A dilute F solute in TiNbN2 (P4/mmm) was studied in DFT-r2SCAN, where its heat of solution of F on N's site equals -3.02 eV, its heat of solution of F on N's site at saturation equals 1.29 eV and its change of volume by one atom of F on N's site equals 5.0 Å³.

A dilute F impurity in Zr₇N₈ (No. 2) was studied in DFT-PBEsol, where its heat of solution of F on N's site equals -1.85 eV, its heat of solution of F on N's site at saturation equals 2.15 eV and its change of volume by one atom of F on N's site equals 3.0 Å³.

Within DFT-r2SCAN, a dilute F solute in Nb3N (Pnma) is found to have a heat of solution of F on N's site of -1.61 eV, a heat of solution of F on N's site at saturation of 2.63 eV and a change of volume by one atom of F on N's site of 2.8 Å³.